Formula; System; Functional; Remark; Result
splitting of surface-bound N2H4 into 2 surface-bound NH2 fragments on molybdenum(321) with a pre-existing chlorine coverage of 7.2 atoms per nm²; 1.11 nm² cell; rev-vdW-DF2; this method missed its lab check on clean surfaces' barriers; "Ea from the adsorbed reactant 0.54 eV; transition-state energy relative to the separately adsorbed products 3.21 eV; transition-state destabilisation relative to the clean surface, both energies referenced to the gas (positive = less stable) 0.47 eV"
the reaction Co(tmeda)Cl2* → Co(CH3N(CH2)CH2CH2N(CH3)CH3)Cl2* + H* on Si-terminated CoSi2(111) precovered with 6.1 Co per nm²; 1.49 nm² cell, tmeda: tetramethylethylenediamine; optB88-vdW//rev-vdW-DF2; "the same calculation in rev-vdW-DF2 missed its lab check on clean surfaces' barriers; an adsorbed state may be short-lived; the barrier may be too high, as the path starts above the reactants' lowest state"; Ea from the adsorbed reactant 1.00 eV
elementary step CCHCCCHCHCC* + * → CHCCCHCHCC* + C* on Rh(100); -; optB88-vdW//rev-vdW-DF2; "the same calculation in rev-vdW-DF2 missed its lab check; close to its periodic image, so may depend on the cell's size"; Ea from the adsorbed reactant 1.13 eV
the reaction (CH3)2NNH2* → N(CH3)2* + NH2* on Ir(111) precovered with 2.5 Me-amd per nm²; 1.61 nm² cell, Me-amd: N,N'-dimethylacetamidinate; optB88-vdW//rev-vdW-DF2; the same calculation in rev-vdW-DF2 missed its lab check on clean surfaces' barriers; Ea from the adsorbed reactant 0.23 eV
elementary step AlCl2* + * → AlCl* + Cl* on NiAl(100) with Al termination; -; RPBE//rev-vdW-DF2; -; Ea from the adsorbed reactant 0.12 eV
the reaction Ru(Me-amd)2(CO)2* → Ru(Me-amd)(CO)2* + Me-amd* on Ru(0001) precovered with 1.3 Me-amd per nm²; 1.59 nm² cell, Me-amd: N,N'-dimethylacetamidinate; rev-vdW-DF2; "this method missed its lab check on clean surfaces' barriers; the search may have missed a lower arrangement of the layer"; "Ea from the adsorbed reactant 0.41 eV; apparent activation barrier, referenced to the gas-phase reactant -3.84 eV"
CH3NC(ads) → CH2NC(ads) + H(ads) on C54-TiSi2(131) (Si/Ti termination, a < b < c); -; rev-vdW-DF2; this method missed its lab check; Ea from the adsorbed reactant 0.84 eV
reaction Ru(chd)(CO)3* → Ru(CO)3* + chd* on Al-terminated RuAl(100) precovered with 1.2 chd per nm²; 1.61 nm² cell, chd: 1,3-cyclohexadiene; RPBE//rev-vdW-DF2; "a lower path may have been missed; DFT didn't follow the whole path; the reactant is unbound in this method, so this means little"; Ea from the adsorbed reactant 0.67 eV